DFT results

| Crystal | Space group | Theory | d(log moment)/d(log volume) | Bulk modulus under hydrostatic loading [GPa] |
|---|---|---|---|---|
| Sc2YSb | No. 63 | r2SCAN+rVV10 | 1.33 | 67.2 |